Calculations on a magnesium-for-tin substitution in rutile SnO$_{2}$ (charge +1, spin 3/2, about Cs symmetry, nucleus: Sn with 6 O at 2.01 to 2.16 Å, 2.16 Å from the atom with the most spin, mean of 2 alike) with HSE06 hybrid DFT (remark: a lower, rearranged state exists; the ground state is unsure; the isotropic part lacks core polarization) yield an a$_{iso}$(¹¹⁹Sn) of 48.1 MHz and an axial component b of the tin-119 hyperfine tensor (A∥ = A$_{iso}$ + 2b) of 1.80 MHz.